When fluorite-type silicon dioxide is calculated with r2SCAN, the energy per atom referenced to the P3221 structure is 1344 meV atom⁻¹.
When trigonal Se [P3121] is calculated with r2SCAN (remark: doubtful: it includes the strain energy of another functional's geometry), the energy per atom referenced to the P3221 structure is -0.01 meV atom⁻¹.